{"formula": "LaV₂O₆(IO₃)", "sg": "#57", "case": "interstitial La (Laᵢ)", "xc": "r²SCAN with HSE06 band edges", "remark": "further charges may be stable", "emission bandwidth at 300 K for hole capture by a center of charge +2 [eV]": 0.50}
{"formula": "TlDySe₂", "sg": "#166", "case": "vacancy on the Se sublattice (V_Se)", "xc": "r²SCAN+rVV10 with HSE06 band edges", "remark": "further charges may be stable", "PL FWHM (300 K, electron capture, initial charge +1) [eV]": 0.31}
{"formula": "ordered Ga₀.₂₅Al₀.₇₅N", "sg": "#215", "case": "Fe at the Ga position (Fe_Ga)", "xc": "r²SCAN with HSE06 band edges", "PL FWHM (300 K, electron capture, initial charge +1) [eV]": 0.54}
{"formula": "Ba₃In₂O₆", "sg": "#139", "case": "N at the O position (N_O), site 8g at 0 0.5 0.08", "xc": "r²SCAN with HSE06 band edges", "emission bandwidth at 300 K for hole capture by a center of charge -1 [eV]": 0.53}
{"formula": "AgMg₂GaS₄", "sg": "#121", "case": "N at the S position (N_S)", "xc": "r²SCAN with HSE06 band edges", "remark": "further charges may be stable", "PL FWHM (300 K, electron capture, initial charge 0) [eV]": 0.36}
{"formula": "2H-SiC", "sg": "#186", "case": "Ti at the Si position (Ti_Si)", "xc": "HSE06", "emission bandwidth at 300 K for hole capture by a center of charge -1 [eV]": 0.44}
{"formula": "BaAgSeF", "sg": "P4/nmm", "case": "F vacancy", "xc": "r²SCAN with HSE06 band edges", "emission bandwidth at 300 K for hole capture by a center of charge 0 [eV]": 0.38}
{"formula": "Ba₃Sn₂P₄", "sg": "#14", "case": "Si at the P position (Si_P), site 4e at 0.47 0.07 0.28", "xc": "r²SCAN+rVV10 with HSE06 band edges", "remark": "further charges may be stable", "PL FWHM (300 K, electron capture, initial charge 0) [eV]": 0.22}
{"formula": "ordered SrSe₀.₂S₀.₈", "sg": "#12", "case": "N at the Se position (N_Se)", "xc": "r²SCAN+rVV10 with HSE06 band edges", "emission bandwidth at 300 K for hole capture by a center of charge -1 [eV]": 0.48}
{"formula": "LuNbO₄", "sg": "#13", "case": "interstitial O (Oᵢ)", "xc": "r²SCAN with HSE06 band edges", "PL FWHM (300 K, electron capture, initial charge -1) [eV]": 0.80}
{"formula": "α-Ga₄GeO₈", "case": "N at the O position (N_O), site 4i at 0.11 0 0.7", "xc": "HSE06", "emission bandwidth at 300 K for hole capture by a center of charge -1 [eV]": 0.66}
{"formula": "B-type Dy₂O₃", "case": "C at the O position (C_O), site 2a at 0 0 0", "xc": "r²SCAN with HSE06 band edges", "emission bandwidth at 300 K for hole capture by a center of charge -1 [eV]": 0.57}
{"formula": "ordered CaSe₀.₂S₀.₈", "sg": "#12", "case": "interstitial S (Sᵢ)", "xc": "r²SCAN with HSE06 band edges", "emission bandwidth at 300 K for hole capture by a center of charge -2 [eV]": 0.62}
{"formula": "Al2SiTe", "sg": "I-42d", "case": "Si vacancy", "xc": "r²SCAN+rVV10 with HSE06 band edges", "remark": "further charges may be stable", "emission bandwidth at 300 K for hole capture by a center of charge -1 [eV]": 0.36}
{"formula": "Ca₂B₆O₁₁", "sg": "#14", "case": "interstitial Ca (Caᵢ)", "xc": "r²SCAN with HSE06 band edges", "emission bandwidth at 300 K for hole capture by a center of charge +1 [eV]": 1.08}
{"formula": "CdS", "sg": "#186", "case": "interstitial S (Sᵢ)", "xc": "r²SCAN+rVV10 with HSE06 band edges", "PL FWHM (300 K, electron capture, initial charge +1) [eV]": 0.38}
{"formula": "In2Se2S", "sg": "C2/m", "case": "Mg on In's site, site 4i at 0.34 0 -0.0", "xc": "r²SCAN+rVV10 with HSE06 band edges", "remark": "further charges may be stable; The perfect crystal gains by a distortion that a defect or a carrier set off in another calculation, so it is probably unstable at 0 K, and these numbers are for the undistorted form", "PL FWHM (300 K, electron capture, initial charge 0) [eV]": 0.36}
{"formula": "LaPdSbO₆", "sg": "#149", "case": "interstitial H (Hᵢ)", "xc": "r²SCAN with HSE06 band edges", "emission bandwidth at 300 K for hole capture by a center of charge 0 [eV]": 0.62}
{"formula": "wurtzite-derived Mg₂PN₃", "case": "vacancy on the N sublattice (V_N), site 8b at 0.14 0.2 0.55", "xc": "r²SCAN with HSE06 band edges", "remark": "further charges may be stable", "emission bandwidth at 300 K for hole capture by a center of charge 0 [eV]": 0.62}
{"formula": "tetragonal NaBH₄", "sg": "#137", "case": "interstitial Li (Liᵢ)", "xc": "r²SCAN with HSE06 band edges", "remark": "further charges may be stable", "emission bandwidth at 300 K for hole capture by a center of charge 0 [eV]": 0.73}
{"formula": "Nb₂Se₉", "sg": "#2", "case": "Sb at the Se position (Sb_Se), site 2i at 0.08 0.84 0.17", "xc": "r²SCAN+rVV10 with HSE06 band edges", "remark": "further charges may be stable", "PL FWHM (300 K, electron capture, initial charge 0) [eV]": 0.29}
{"formula": "MgBeS₂", "sg": "#122", "case": "Li at the Mg position (Li_Mg)", "xc": "r²SCAN with HSE06 band edges", "PL FWHM (300 K, electron capture, initial charge 0) [eV]": 0.50}
{"formula": "Ba₄Nb₂O₉", "sg": "#176", "case": "Cl at the O position (Cl_O), site 12i at 0.11 0.36 0.61", "xc": "r²SCAN with HSE06 band edges", "emission bandwidth at 300 K for hole capture by a center of charge 0 [eV]": 0.66}
{"formula": "Ge(SeO3)2", "sg": "Pa-3", "case": "Al on Ge's site", "xc": "r²SCAN with HSE06 band edges", "PL FWHM (300 K, electron capture, initial charge 0) [eV]": 0.68}
{"formula": "SrCaMgSbAs", "sg": "#36", "case": "vacancy on the Ca sublattice (V_Ca)", "xc": "r²SCAN+rVV10 with HSE06 band edges", "remark": "further charges may be stable", "PL FWHM (300 K, electron capture, initial charge +2) [eV]": 0.37}
{"formula": "AgZnVO₄", "sg": "#82", "case": "Co at the Zn position (Co_Zn)", "xc": "r²SCAN with HSE06 band edges", "remark": "further charges may be stable", "PL FWHM (300 K, electron capture, initial charge +1) [eV]": 0.50}
{"formula": "Ca₄TiN₄", "sg": "#2", "case": "vacancy on the N sublattice (V_N), site 2i at 0.03 0.29 0.89", "xc": "r²SCAN with HSE06 band edges", "remark": "further charges may be stable", "PL FWHM (300 K, electron capture, initial charge +3) [eV]": 0.39}
{"formula": "Ba₄Zr₃O₁₀", "sg": "#139", "case": "Zr-on-Ba antisite defect (Zr_Ba), site 4e at 0 0 0.3", "xc": "r²SCAN with HSE06 band edges", "remark": "further charges may be stable", "emission bandwidth at 300 K for hole capture by a center of charge 0 [eV]": 0.55}
{"formula": "Mg₃Se₂S", "sg": "#9", "case": "vacancy on the Se sublattice (V_Se), site 4a at 0.38 0.08 0.13", "xc": "r²SCAN+rVV10 with HSE06 band edges", "emission bandwidth at 300 K for hole capture by a center of charge +1 [eV]": 0.62}
{"formula": "Cu2GaAlTe4", "sg": "I-4", "case": "Co on Cu's site, site 2c at 0 0.5 0.25", "xc": "r²SCAN+rVV10 with HSE06 band edges", "PL FWHM (300 K, electron capture, initial charge +1) [eV]": 0.20}
{"formula": "α-Si₃N₄", "case": "Mg at the Si position (Mg_Si), site 6c at 0.09 0.83 0.29", "xc": "r²SCAN with HSE06 band edges", "remark": "further charges may be stable", "PL FWHM (300 K, electron capture, initial charge -1) [eV]": 0.67}
{"formula": "Li₂CaGeO₄", "sg": "#121", "case": "vacancy on the O sublattice (V_O)", "xc": "r²SCAN with HSE06 band edges", "remark": "further charges may be stable", "PL FWHM (300 K, electron capture, initial charge +1) [eV]": 0.73}